Computed values

YC12 in No. 225, at the lattice parameters of YB12 / HSE06 / computed band gap: 0.00 eV
Ni6AlTe2 in No. 107, uniaxially strained by -1.5% along [001] / r2SCAN / atomic volume: 14.3 Å^3/atom
Sc3RhNi2Ge3 in No. 38, [001]–[010] shear strain: +2.25% / r2SCAN / average nearest-neighbour interatomic distance: 2.563 Å / d_min(Sc–first shell): 2.714 Å / first-shell Sc bond distance (max.): 3.416 Å
Ti2MnF9 in No. 164 / HSE12 / electronic DOS in a window of about ±0.4 eV centered on the Fermi energy: 0.115 states/eV per atom / spin polarisation of the electronic states near the Fermi level: 100 % / maximum site-projected spin moment: 4.478 μB